DFT results

Q: What does r2SCAN on HSE06 geometries give for the Hᵢ-Al_Y associate in cubic Y₂O₃ (charge 0, spin 1/2, on the Y site with 6 O at a mean 2.28 Å, about C1 symmetry, nucleus: O with 4 Y at 2.25 to 2.29 Å, 2.59 Å from the atom with the most spin) (remark: this charge is never the stable one)?
A: The quadrupole coupling eQVzz/h of ¹⁷O is -0.87 MHz and the net spin on the atom (in its Voronoi cell) is 0.040 electrons.

Q: What does PBEsol on HSE06 geometries give for In on Hf's site next to Sn on Hf's site in monoclinic HfO2 (P21/c) (charge 0, spin 1/2, about C1 symmetry, nucleus: O with 3 Hf at 2.04 to 2.19 Å, 2.68 Å from the atom with the most spin) (remark: a lower, rearranged state exists; the sign means little, as η is near 1)?
A: The quadrupole coupling eQVzz/h of ¹⁷O is -1.48 MHz.

Q: What does r2SCAN on HSE06 geometries give for the Hᵢ-Zr_Al associate in α-Al₂O₃ (charge -1, spin 1/2, about C1 symmetry, nucleus: O with 3 Al at 1.82 to 1.92 Å and 1 Zr at 2.07 Å, 2.07 Å from the atom with the most spin)?
A: The quadrupole coupling eQVzz/h of ¹⁷O is 2.68 MHz and the net spin on the atom (in its Voronoi cell) is 0.045 electrons.

Q: What does r2SCAN on HSE06 geometries give for Mg_Ge in hexagonal GeO₂ (charge +2, spin 2, about C1 symmetry, nucleus: O with 1 Ge at 1.82 Å and 1 Mg at 2.13 Å, 3.07 Å from the atom with the most spin, mean of 3 alike) (remark: a lower, rearranged state exists; the ground state is unsure)?
A: The quadrupole coupling eQVzz/h of ¹⁷O is -13.3 MHz and the net spin on the atom (in its Voronoi cell) is 0.872 electrons.

Q: What does HSE06 give for the Oᵢ-Ti_Zr associate in baddeleyite (ZrO₂) (charge +1, spin 1/2, about C1 symmetry, nucleus: O with 1 O at 1.35 Å and 3 Zr at 2.20 to 2.78 Å, part of the defect and with the most spin) (remark: the sign means little, as η is near 1)?
A: The quadrupole coupling eQVzz/h of ¹⁷O is 14.3 MHz and the field-gradient asymmetry η is 0.90.

Q: What does r2SCAN on HSE06 geometries give for Sc_Hf in HfZrO₄ (Pc) (polar orthorhombic phase, Hf and Zr in alternate (001) planes, charge +1, spin 1, about C1 symmetry, nucleus: O with 1 Sc at 2.15 Å, 1 Hf at 2.25 Å and 1 Zr at 2.27 Å, with the most spin, mean of 2 alike) (remark: a lower, rearranged state exists)?
A: The quadrupole coupling eQVzz/h of ¹⁷O is -11.8 MHz and the net spin on the atom (in its Voronoi cell) is 0.716 electrons.

Q: What does r2SCAN on HSE06 geometries give for the Ca_Ga-Al_Ga associate in monoclinic Ga₂O₃ (charge 0, spin 1/2, on the Ga site with 6 O at a mean 2.00 Å and the Ga site with 6 O at a mean 2.00 Å, about C1 symmetry, nucleus: O with 1 Ga at 1.92 Å, 1 Al at 1.96 Å and 1 Ca at 2.32 Å, with the most spin)?
A: The quadrupole coupling eQVzz/h of ¹⁷O is -11.1 MHz and the net spin on the atom (in its Voronoi cell) is 0.693 electrons.

Task: estimate the r2SCAN on HSE06 geometries result for Ge on La's site next to Ge on La's site in hexagonal La2O3 (P-3m1) (charge +1, spin 1/2, about C1 symmetry, nucleus: O with 1 Ge at 1.87 Å and 5 La at 2.76 to 3.03 Å, 1.87 Å from the atom with the most spin) (remark: this charge is never the stable one).
Answer: quadrupole coupling eQVzz/h of ¹⁷O -4.54 MHz and net spin on the atom (in its Voronoi cell) 0.136 electrons

Q: What does PBEsol on HSE06 geometries give for the Si_Hf-N_O associate in zircon-type HfSiO₄ (charge 0, spin 1/2, about Cs symmetry, nucleus: O with 1 Si at 1.63 Å and 2 Hf at 2.11 to 2.27 Å, 2.92 Å from the atom with the most spin, mean of 2 alike) (remark: the sign means little, as η is near 1)?
A: The quadrupole coupling eQVzz/h of ¹⁷O is -2.53 MHz.

Q: What does DD-PBE0 on HSE06 geometries give for the Hᵢ-F_O associate in zircon-type ZrSiO₄ (charge -1, spin 1/2, about C1 symmetry, nucleus: O with 1 Si at 1.61 Å and 2 Zr at 2.20 to 2.23 Å, 2.23 Å from the atom with the most spin) (remark: the sign means little, as η is near 1)?
A: The quadrupole coupling eQVzz/h of ¹⁷O is -2.68 MHz.

Task: estimate the r2SCAN on HSE06 geometries result for O on P's site next to interstitial H in zinc-blende GaP (F-43m) (charge +1, spin 1/2, about Cs symmetry, nucleus: O with 1 H at 0.99 Å and 2 Ga at 2.03 to 2.04 Å, part of the defect, 3.17 Å from the atom with the most spin) (remark: this charge is never the stable one).
Answer: quadrupole coupling eQVzz/h of ¹⁷O 5.70 MHz and net spin on the atom (in its Voronoi cell) 0.076 electrons

Q: What does r2SCAN on HSE06 geometries give for N on O's site next to N on O's site in MgO (Fm-3m) (charge +3, spin 1/2, about C2v symmetry, nucleus: O with 6 Mg at 2.07 to 2.15 Å, 2.87 Å from the atom with the most spin, mean of 4 alike)?
A: The quadrupole coupling eQVzz/h of ¹⁷O is 0.50 MHz and the net spin on the atom (in its Voronoi cell) is 0.007 electrons.

Q: What does DD-PBE0 on HSE06 geometries give for the Hᵢ-Al_Ti associate in rutile (TiO₂) (charge +1, spin 1/2, about C1 symmetry, nucleus: O with 3 Ti at 1.90 to 2.12 Å, 2.73 Å from the atom with the most spin) (remark: the sign means little, as η is near 1)?
A: The quadrupole coupling eQVzz/h of ¹⁷O is -1.47 MHz.

Task: estimate the PBEsol on HSE06 geometries result for S on O's site next to a vacancy of Si in alpha-quartz SiO2 (P3221) (charge +1, spin 1/2, about C1 symmetry, nucleus: O with 1 Si at 1.59 Å, 2.07 Å from the atom with the most spin) (remark: this charge is never the stable one; the sign means little, as η is near 1).
Answer: quadrupole coupling eQVzz/h of ¹⁷O -4.73 MHz

Q: What does r2SCAN on HSE06 geometries give for the Fᵢ-Zr_In associate in cubic In₂O₃ (charge +1, spin 1/2, on the In site with 6 O at a mean 2.19 Å, about C1 symmetry, nucleus: O with 4 In at 2.13 to 2.23 Å, 2.62 Å from the atom with the most spin) (remark: a lower, rearranged state exists)?
A: The quadrupole coupling eQVzz/h of ¹⁷O is -0.73 MHz and the net spin on the atom (in its Voronoi cell) is 0.101 electrons.